Computed values

1. osbornite (TiN), manganese dissolved at low concentration: DFT (r2SCAN) solution energy of Mn on the Ti site 0.04 eV, heat of solution of manganese on the titanium sublattice at the solubility limit 0.32 eV, volume change per Mn atom substituting for Ti 1.1 Å3, Mn–vacancy binding energy for Mn on the Ti site -0.10 eV